OH-terminated amorphous Al₂O₃ (7.2 OH nm⁻²), ethanethiol adsorbed, supercell area 1.11 nm², p_gas = 10 Pa
functional: transition-state theory on ωB97M-V//r2SCAN+rVV10
remark: not checked against measurements; one patch of a glass that a learned potential made; the slab has a lower form
log10 of the equilibrium fractional coverage by the intact molecule, ignoring reactions (250 °C): -5.5

amorphous Si3N4 with 4.3 NH2 and 4.3 NH per nm², (cyclopentadienyl)trimethoxohafnium adsorbed on a full inhibitor layer of acetylacetone (enol) (bound by Hacac + NH2* → C5H7O2* + NH3; 3.4 per nm²), 1.16 nm² cell, gas at 10 Pa
functional: transition-state theory on r2SCAN+rVV10
remark: not checked against measurements; one patch of a glass that a learned potential made; the slab has a lower form; with estimated vibrations
log10 of the equilibrium fractional coverage by the intact molecule, ignoring reactions (250 °C): -6.9

OH-terminated amorphous HfO₂ (6.7 OH nm⁻²), tricarbonyl(trimethylenemethane)ruthenium adsorbed on a full inhibitor layer of trimethoxy(propyl)silane (bound by Si(nPr)(OMe)3 + H* → SiC5H13O2* + CH4O; 2.5 per nm²), supercell area 1.19 nm², p_gas = 10 Pa
functional: transition-state theory on ωB97M-V//r2SCAN+rVV10
remark: not checked against measurements; one patch of a glass that a learned potential made; with estimated vibrations
log10 of the equilibrium fractional coverage by the intact molecule, ignoring reactions (250 °C): -8.8

pristine TiN(100), bis(tert-butylimido)bis(dimethylamido)molybdenum adsorbed on a full inhibitor layer of butanal (bound by butanal → C4H7O* + ½ H2; 5.6 per nm²), less one molecule per cell,, supercell area 1.78 nm², p_gas = 10 Pa
functional: transition-state theory on optB88-vdW//r2SCAN+rVV10
remark: not checked against measurements; with estimated vibrations
log10 of the equilibrium fractional coverage by the intact molecule, ignoring reactions (250 °C): -6.3

clean Ru(0001), tetrakis(ethylmethylamido)hafnium adsorbed on a full inhibitor layer of bis(dimethylamino)dimethylsilane (bound by SiMe2(NMe2)2 → SiC6H17N2* + ½ H2; 1.9 per nm²), less one molecule per cell,, supercell area 1.57 nm², p_gas = 10 Pa
functional: transition-state theory on optB88-vdW//r2SCAN+rVV10
remark: not checked against measurements; with estimated vibrations
log10 of the equilibrium fractional coverage by the intact molecule, ignoring reactions (250 °C): -2.3

clean W(110), (cyclopentadienyl)tris(dimethylamido)hafnium adsorbed on a full inhibitor layer of 3-hexyne (bound by hexyne → C6H9* + ½ H2; 3.4 per nm²), less one molecule per cell,, supercell area 1.48 nm², p_gas = 10 Pa
functional: transition-state theory on r2SCAN+rVV10
remark: not checked against measurements; with estimated vibrations
log10 of the equilibrium fractional coverage by the intact molecule, ignoring reactions (250 °C): -5.5

Cu₂O(100) with a bridging OH density of 5.6 nm⁻², as a model of the native oxide on Cu, tricarbonyl(trimethylenemethane)ruthenium adsorbed on a full inhibitor layer of acetic acid (bound by AcOH + OH* → C2H3O2* + H2O; 5.6 per nm²), supercell area 1.43 nm², p_gas = 10 Pa
functional: transition-state theory on HSE06-D3(BJ)//r2SCAN+rVV10
remark: not checked against measurements; with estimated vibrations
log10 of the equilibrium fractional coverage by the intact molecule, ignoring reactions (250 °C): -10.2

methylated amorphous SiO₂ with 2.8 Si-CH₃/nm² and 1.4 OH/nm² (model of SiOCH), pyrrole adsorbed, supercell area 1.45 nm², p_gas = 10 Pa
functional: transition-state theory on rev-vdW-DF2//r2SCAN+rVV10
remark: not checked against measurements; one patch of a glass that a learned potential made; the slab may have a lower form
log10 of the equilibrium fractional coverage by the intact molecule, ignoring reactions (250 °C): -6.7